tetragonal MgLa2Y (space group P4/mmm) was studied in HSEsol, where its volume equals 32.5 Å³ per atom.

Within r²SCAN, tetragonal VAu4 (space group I4/mmm) (-1.5% biaxial strain parallel to (001)) (remark: without LO-TO splitting) is found to have a highest zone-center phonon of 249 cm⁻¹.

hexagonal RbBaBi (space group P63/mmc) was studied in MACE-MPA-0 (machine-learned potential), where its volume equals 43.3 Å³ per atom.

tetragonal NbRuNiAl (space group I-4m2) was studied in LDA, where its volume equals 13.5 Å³ per atom.

orthorhombic Ca2Au (space group Cmce) (-0.5% axial strain in the [100] direction) was studied in HSE, where its computed band gap equals 0.00 eV.

monoclinic ordered SnS0.5Se0.25Te0.25 (space group Cm) was studied in r²SCAN, where its bulk modulus equals 27 GPa.

Within HSE, tetragonal Y2TiNbGe2 (space group P-4m2) (remark: without LO-TO splitting) is found to have a highest zone-center phonon of 276 cm⁻¹.

Within LDA, orthorhombic Ba2Cu2In (space group Immm) (fixed Ba2Ag2In cell) is found to have a computed band gap of 0.00 eV.

Within r²SCAN, monoclinic Na4AuI2Cl (space group P2/m) is found to have an electron effective mass of 0.38 electron masses.

Within PET-OMat-S+D3(BJ) (machine-learned potential), BaMg2SeS2 (space group Immm) (-3% uniaxial strain along [001]) is found to have a volume of 23.3 Å³ per atom.

Within PET-OMAD-S (machine-learned potential), Zr3MoC2N2 (space group P-6m2) is found to have an elastic constant C44 of 133.1 GPa, a Poisson's ratio (Hill average) of 0.251, a longitudinal speed of sound in a polycrystal of 7.635 km/s, a transverse speed of sound in a polycrystal of 4.404 km/s and an elastic Debye temperature of 646.2 K.

Within HSE, rhombohedral ordered Cd0.75Zn0.25Se (space group R3m) (at a pressure of 3 GPa) is found to have a computed smallest direct gap of 1.672 eV.

Within GGA-PBEsol, monoclinic MgCu2SnSeTe3 (space group Cm) (remark: without LO-TO splitting) is found to have a highest zone-center phonon of 277 cm⁻¹.

Within r²SCAN, CV2 (space group P-3m1) (-1.2% uniaxial strain along [11-20]) (remark: without LO-TO splitting) is found to have a highest zone-center phonon of 699 cm⁻¹.

Within GGA-PBEsol, FeCo3Mn4 (space group Im-3m) is found to have a lowest optical phonon at the zone centre (negative if imaginary) of 175.7 cm⁻¹.

Within DD-r²SCANH, monoclinic ordered Cs2Si0.5Ge0.5S3 (space group Cm) is found to have a computed band gap of 4.99 eV.

Within HSE06+BSE, akimotoite (MgSiO3) (+1.5% axial strain in the [1-100] direction) is found to have a refractive index at 589 nm with excitons of 1.797. When unstrained MgSiO3 (enstatite) is measured, the refractive index is 1.65 (approximate average index).

rhombohedral Zn2Sc3InO8 (space group R-3m) was studied in r²SCAN, where its lowest optical phonon at the zone centre (negative if imaginary) equals 96.73 cm⁻¹, its mean electronic relative permittivity equals 4.123, its long-wavelength refractive index (mean over directions) equals 2.030 and its birefringence (extraordinary less ordinary index) equals -0.014.

Within HSE, CaZr2Ir2 (space group I4/mmm) (+3% biaxial strain in the (001) plane, other dimensions held) is found to have a density of states within about 0.2 eV of the Fermi level of 0.600 states/eV per atom, an energy relative to the unstrained cell of 32.48 meV/atom and a mean in-plane stress, positive in tension of 7.236 GPa.

Within mBEEF, trigonal CsScCdBr6 (space group P312) (remark: doubtful) is found to have a hole mass (harmonic mean over directions) of 7.310 m_e.

cubic Ba2GaSbO6 (space group Fm-3m) was studied in r²SCAN (remark: doubtful), where its hole mass (harmonic mean over directions) equals 1.038 m_e.

Ga2PAs (space group C2/m) was studied in TM, where its computed band gap equals 0.50 eV. Experimentally, GaP0.5As0.5 (alloy, F-43m) has a band gap of 2.05 eV.

hexagonal VRu3 (space group P63/mmc) was studied in HSE, where its density of states within about 0.2 eV of the Fermi level equals 0.942 states/eV per atom.

Within r²SCAN, tetragonal Pd5Ag2Cu (space group I4/mmm) is found to have a computed band gap of 0.00 eV.